Calculated properties

formula & case & theory & remark & result \\
\hline
Ne–Na pair (neutral atoms, isolated) & lowest-energy state found, with respect to the isolated atoms & scalar-relativistic PBE0 & not checked against measurements & E$_{int}$ at R = 0.35 Å 786.5 eV; E$_{int}$ at R = 0.4 Å 553.2 eV; E$_{int}$ at R = 0.45 Å 399.0 eV; E$_{int}$ at R = 0.5 Å 295.1 eV; E$_{int}$ at R = 0.6 Å 174.6 eV; E$_{int}$ at R = 0.7 Å 115.5 eV \\
Zn–Cd pair (neutral atoms, isolated) & lowest-energy state found, with respect to the isolated atoms & scalar-relativistic PBE0 & not checked against measurements; the basis may hold a barely bound electron too tightly & E$_{int}$ at R = 0.3 Å 8963.2 eV \\
Ne–Sc pair (neutral atoms, isolated) & lowest-energy state found, with respect to the isolated atoms & scalar-relativistic MP2 & not checked against measurements & E$_{int}$ at R = 0.125 Å 10498.9 eV; E$_{int}$ at R = 0.15 Å 7673.3 eV; E$_{int}$ at R = 0.2 Å 4433.4 eV; E$_{int}$ at R = 0.25 Å 2770.3 eV; E$_{int}$ at R = 0.3 Å 1852.7 eV; E$_{int}$ at R = 0.35 Å 1313.3 eV \\
Cl–Se pair (neutral atoms, isolated) & lowest-energy state found, with respect to the isolated atoms & scalar-relativistic CCSD(T) & not checked against measurements & E$_{int}$ at R = 1.5 Å 8.180 eV; E$_{int}$ at R = 1.6 Å 3.634 eV; E$_{int}$ at R = 1.8 Å -0.921 eV; E$_{int}$ at R = 2 Å -2.385 eV \\
Pd–Xe pair (neutral atoms, isolated) & lowest-energy state found, with respect to the isolated atoms & scalar-relativistic r2SCAN & not checked against measurements & E$_{int}$ at R = 1.4 Å 46.18 eV; E$_{int}$ at R = 1.5 Å 29.56 eV; E$_{int}$ at R = 1.6 Å 18.73 eV; E$_{int}$ at R = 1.8 Å 6.959 eV; E$_{int}$ at R = 2 Å 1.993 eV; E$_{int}$ at R = 2.2 Å 0.073 eV \\
Fe–Te pair (neutral atoms, isolated) & lowest-energy state found, with respect to the isolated atoms & scalar-relativistic MP2 & not checked against measurements & E$_{int}$ at R = 0.7 Å 645.5 eV; E$_{int}$ at R = 0.8 Å 397.8 eV; E$_{int}$ at R = 0.9 Å 252.3 eV; E$_{int}$ at R = 1 Å 161.4 eV; E$_{int}$ at R = 1.3 Å 40.88 eV; E$_{int}$ at R = 1.4 Å 25.61 eV \\
O–W pair (neutral atoms, isolated) & lowest-energy state found, with respect to the isolated atoms & scalar-relativistic ωB97M-V & not checked against measurements & E$_{int}$ at R = 0.5 Å 866.0 eV; E$_{int}$ at R = 0.6 Å 471.4 eV; E$_{int}$ at R = 0.7 Å 260.4 eV \\
Y–Ag pair (neutral atoms, isolated) & lowest-energy state found, with respect to the isolated atoms & scalar-relativistic ωB97M-V & not checked against measurements & E$_{int}$ at R = 0.7 Å 912.4 eV; E$_{int}$ at R = 0.8 Å 546.6 eV; E$_{int}$ at R = 0.9 Å 327.9 eV; E$_{int}$ at R = 1 Å 201.6 eV; E$_{int}$ at R = 1.1 Å 127.2 eV; E$_{int}$ at R = 1.2 Å 81.95 eV \\
Ba–Bi pair (neutral atoms, isolated) & lowest-energy state found, with respect to the isolated atoms & scalar-relativistic MP2 & not checked against measurements; lacks spin-orbit coupling, which matters here & E$_{int}$ at R = 2 Å 10.49 eV; E$_{int}$ at R = 2.2 Å 4.438 eV; E$_{int}$ at R = 2.4 Å 1.360 eV; E$_{int}$ at R = 2.6 Å -0.043 eV; E$_{int}$ at R = 2.8 Å -0.537 eV \\
an isolated pair of neutral He and Y atoms & lowest electronic state found, relative to the separate atoms & scalar-relativistic Hartree-Fock & not checked against measurements & E$_{int}$ at R = 0.07 Å 9328.8 eV; E$_{int}$ at R = 0.1 Å 5463.4 eV; E$_{int}$ at R = 0.125 Å 3794.6 eV; E$_{int}$ at R = 0.15 Å 2752.6 eV; E$_{int}$ at R = 0.2 Å 1592.9 eV; E$_{int}$ at R = 0.25 Å 1021.8 eV \\
an isolated pair of neutral K and Sb atoms & lowest electronic state found, relative to the separate atoms & scalar-relativistic CCSD(T) & not checked against measurements & E$_{int}$ at R = 2 Å 4.757 eV; E$_{int}$ at R = 2.2 Å 2.534 eV; E$_{int}$ at R = 2.4 Å 1.047 eV; E$_{int}$ at R = 2.6 Å 0.100 eV; E$_{int}$ at R = 2.8 Å -0.539 eV \\
He–Au pair (neutral atoms, isolated) & lowest-energy state found, with respect to the isolated atoms & scalar-relativistic PBE0 & not checked against measurements & E$_{int}$ at R = 2.4 Å 0.159 eV; E$_{int}$ at R = 2.6 Å 0.085 eV; E$_{int}$ at R = 2.8 Å 0.043 eV \\
pair of neutral Be atoms in vacuum & lowest-energy state found, with respect to the isolated atoms & scalar-relativistic CCSD(T) & not checked against measurements & E$_{int}$ at R = 0.6 Å 43.28 eV; E$_{int}$ at R = 0.7 Å 29.74 eV; E$_{int}$ at R = 0.8 Å 21.75 eV; E$_{int}$ at R = 0.9 Å 16.41 eV; E$_{int}$ at R = 1 Å 12.45 eV; E$_{int}$ at R = 1.1 Å 9.359 eV \\
O–Xe pair (neutral atoms, isolated) & lowest-energy state found, with respect to the isolated atoms & scalar-relativistic PBE0 & not checked against measurements & E$_{int}$ at R = 1.8 Å 0.570 eV; E$_{int}$ at R = 2 Å 0.560 eV; E$_{int}$ at R = 2.2 Å 0.565 eV; E$_{int}$ at R = 2.4 Å 0.231 eV; E$_{int}$ at R = 2.6 Å 0.079 eV; E$_{int}$ at R = 2.8 Å 0.015 eV \\
Be–Au pair (neutral atoms, isolated) & lowest-energy state found, with respect to the isolated atoms & scalar-relativistic CCSD(T) & not checked against measurements & E$_{int}$ at R = 0.15 Å 9143.3 eV; E$_{int}$ at R = 0.2 Å 5055.7 eV; E$_{int}$ at R = 0.25 Å 3109.0 eV; E$_{int}$ at R = 0.3 Å 2049.8 eV; E$_{int}$ at R = 0.35 Å 1401.1 eV; E$_{int}$ at R = 0.4 Å 980.9 eV \\
Tc–Pt pair (neutral atoms, isolated) & lowest-energy state found, with respect to the isolated atoms & scalar-relativistic MP2 & not checked against measurements; lacks spin-orbit coupling, which matters here; less sure, as one determinant describes the pair poorly & E$_{int}$ at R = 1.1 Å 151.1 eV; E$_{int}$ at R = 2 Å -2.543 eV; E$_{int}$ at R = 2.2 Å -3.274 eV \\